Computed values

We ran r2SCAN+D3(BJ) on In2Sc3P2N3 in C2/m and found that its density of states within about 0.4 eV of the Fermi level is 0.158 states/eV per atom. We ran hybrid DFT (HSE06) on orthorhombic Rh$_3$Pd$_3$Zn$_3$In$_2$Ga in #35 and found that its density of states within about 0.4 eV of the Fermi level is 0.264 states/eV per atom. When tetragonal VReAs in #129 is calculated with HSEsol, the density of states within about 0.4 eV of the Fermi level is 0.447 states/eV per atom. We ran hybrid DFT (HSE06) on monoclinic FePt$_2$Ni in #12 and found that its density of states within about 0.4 eV of the Fermi level is 0.287 states/eV per atom, its spin polarisation near the Fermi level is -32.35 % and its largest spin moment on one atom is 3.632 μB. We ran optB86b-vdW on monoclinic SrCaZn$_4$Bi$_4$ in #12 and found that its density of states within about 0.4 eV of the Fermi level is 0.098 states/eV per atom. We ran WC on the scandium aluminum gallium silicide Sc6AlGaSi4 in C2/m, #12 and found that its density of states within about 0.4 eV of the Fermi level is 0.566 states/eV per atom. When rhombohedral TaS$_2$ (tantalum disulfide) in #166 is calculated with hybrid DFT (HSE06), the density of states within about 0.4 eV of the Fermi level is 0.389 states/eV per atom. When ScNi in R-3m is calculated with revTPSS, the density of states within about 0.4 eV of the Fermi level is 0.687 states/eV per atom. We ran DFT (r2SCAN) on monoclinic TaPtPd$_4$ in #10 and found that its density of states within about 0.4 eV of the Fermi level is 0.552 states/eV per atom and its highest zone-centre vibration of the computed cell is 215.6 cm⁻¹. We ran DFT (r2SCAN) on beta-yttrium trialuminide and found that its density of states within about 0.4 eV of the Fermi level is 0.319 states/eV per atom. When ε-tantalum nitride in #189 is calculated with hybrid DFT (HSE06), the density of states within about 0.4 eV of the Fermi level is 0.074 states/eV per atom. When AlB2-type TiB2 in P6/mmm is calculated with DFT (PBEsol), the density of states within about 0.4 eV of the Fermi level is 0.138 states/eV per atom, the Drude plasma energy (mean over directions) is 3.588 eV, the Drude plasma energy (in the basal plane) is 3.694 eV, the resistivity times mean free path, ρλ (mean over directions) is 22.94 10⁻¹⁶ Ω m², the resistivity times mean free path, ρλ (in the basal plane) is 21.07 10⁻¹⁶ Ω m² and the resistivity times mean free path, ρλ (along c) is 27.87 10⁻¹⁶ Ω m². We ran LDA (VWN) on orthorhombic ZrTi$_3$Pd$_2$ in #38 and found that its density of states within about 0.4 eV of the Fermi level is 0.824 states/eV per atom. When tetragonal PtAu in #129 ((2+2) SL) is calculated with HSEsol, the density of states within about 0.4 eV of the Fermi level is 0.619 states/eV per atom. When orthorhombic Sc$_4$CuAgGa$_6$ in #42 is calculated with DFT (PBEsol), the density of states within about 0.4 eV of the Fermi level is 0.544 states/eV per atom and the highest zone-centre vibration of the computed cell is 263.6 cm⁻¹. When monoclinic FrRbSe$_2$S$_2$ in #12 is calculated with DFT (r2SCAN) (remark: doubtful: it relaxed to a cell whose proportions differ from the given one's by over 8%), the density of states within about 0.4 eV of the Fermi level is 0.543 states/eV per atom and the highest zone-centre vibration of the computed cell is 421.3 cm⁻¹.